Simulation summary

[r2SCAN] FeNaO3 (space group #12): energy of formation = -1.46 eV per atom
[r2SCAN] Zn4Ge5As6Po (space group #216): energy of formation = -0.15 eV per atom
[r2SCAN+U] TaScMgO5 (space group #14): energy of formation = -3.45 eV per atom
[r2SCAN+U] TcRuFeO6 (space group #5): energy of formation = -1.50 eV per atom
[r2SCAN] Sn5Ta3Hf3 (space group #194), non-spin-polarized: energy of formation = -0.28 eV per atom
[r2SCAN] Al3Pt2V (space group #11): energy of formation = -0.92 eV per atom
[r2SCAN+rVV10] CSb3 (space group #12): energy of formation = 0.67 eV per atom
[r2SCAN+rVV10] SnFeAs (space group #4): energy of formation = 0.01 eV per atom